First-principles data

We ran HSE06 on BeCd3S4 [P-43m] and found that its calculated bandgap energy is 2.79 eV.
We ran r2SCAN on ordered Al$_{0.5}$Ga$_{1.5}$Se$_3$ [P1, #1] and found that its calculated bandgap energy is 1.61 eV.
We ran r²SCAN-L on CaAgAs [F-43m] (on the lattice of CaAgSb) and found that its calculated bandgap energy is 0.00 eV.
We ran HSE06 on ReVB$_2$ [Amm2, #38] and found that its calculated bandgap energy is 0.00 eV.
When LiIrBiAsO$_6$ [R3, #146] is calculated with r2SCAN, the calculated bandgap energy is 1.76 eV.
When In$_6$PSb$_5$ [C222, #21] is calculated with HSE06, the calculated bandgap energy is 0.34 eV.
We ran HISS on CaNi$_4$O$_8$ [R$\bar{3}$m, #166] (-1.5% uniaxial strain along [0001]) and found that its calculated bandgap energy is 2.28 eV.
We ran r2SCAN on Y2La4Pd3Pt3 [I4/mmm] (on the lattice of Ca2La4Pd3Pt3) and found that its calculated bandgap energy is 0.00 eV.